Calculated properties

vdW-DF run on cubic ordered LiI0.75Br0.25 (space group Pm-3m) (remark: doubtful: it includes the strain energy of another functional's geometry) finished: energy of mixing from LiBr and LiI in the Fm-3m structure = 16.02 meV/atom